Simulation summary

Compound & Method & Remark & Thermodynamic threshold energy at 0 K [eV] \\
\hline
reaction NbF2Cl(g) + e⁻ → NbFCl⁺(g) + F⁻(g) + e⁻ & r²SCAN-D4//ωB97X-D3(BJ) & not checked against measurements & 10.80 \\